Calculations on the Al6Ba3Si2O16(100) surface (C2, no. 5) with r2SCAN yield a surface energy of 1.24 J/m2. With r2SCAN, we obtain for BaAu2O2 (barium gold oxide) (I4_1/amd, no. 141) a bulk modulus of 70 GPa. With r2SCAN, we obtain for Zn2MgNF3 (P4/mmm, no. 123) a net magnetic moment of 0.00 μB/atom. With r2SCAN+rVV10, we obtain for InSb4Te7 (P-3m1, no. 164) a bulk modulus of 33 GPa.